First-principles data

| Compound | Space group | System | Method | Remark | Result |
|---|---|---|---|---|---|
| AlAg | R3̄m, rhombohedral | Ga incorporated on the Al sublattice (next to 3 Ag and 9 Al), 1 in 16 | PBEsol | - | substitution energy 0.1 eV |
| Al₂InN₂P | Cm, monoclinic | O incorporated on the N sublattice (site 3 of 4), 1 in 12 | PBEsol | - | substitution energy -1.5 eV |
| CeSbTe | P4/nmm | (100) surface, 8.6 Å film | PBEsol | - | work function 4.0 eV |
| chalcopyrite InCuTe₂ | - | Cd incorporated on the Cu sublattice, 1 in 8 | SCAN+rVV10 | doubtful: it includes the strain energy of another functional's geometry | substitution energy 0.3 eV |
| CoSrGe₂O₆ | C2/c, monoclinic | - | rigid-ion Morse (force field) | - | shear modulus (Hill average) 39.20 GPa; Young's modulus (Hill average) 101.9 GPa; Poisson's ratio (Hill average) 0.299; longitudinal speed of sound in a polycrystal 5.277 km/s; transverse speed of sound in a polycrystal 2.824 km/s; elastic Debye temperature 398.3 K |
| Mo2Sb3 | C2/m | Sn substituting for Sb (site 3 of 3), 1 in 18 | PET-OMat-S (machine-learned potential) | - | substitution energy 0.2 eV |
| CdMgSTe | Pmm2, orthorhombic | - | HSE06 | - | lattice constant a 4.350 Å; lattice constant b 4.369 Å; lattice constant c 6.079 Å |
| (112̄0)-oriented SnAuBa surface | P6̄m2, hexagonal | 7.3 Å film | PBEsol | - | work function 3.4 eV |
| AgCo₂ | P3̄m1, trigonal | - | HSE06 | doubtful: it includes the strain energy of another functional's geometry | energy of formation 0.1 eV per atom |
| Ti₄Sr₅BaO₁₄ | Cmmm, orthorhombic | - | GW (G0W0@r2SCAN) | - | theoretical band gap 3.6 eV |
| (110)-oriented AlRhIrMg surface | F4̄3m, cubic | 10.7 Å film | LDA | - | work function 4.8 eV |
| (010)-oriented Ru₃TiP₂ surface | Pmc2₁, orthorhombic | 20.4 Å film | r2SCAN+D3(BJ) | doubtful: the average over energy may be far from the value at the Fermi level itself, and can even change the other way | density of states within about 0.2 eV of the Fermi level 0.363 states/eV per atom |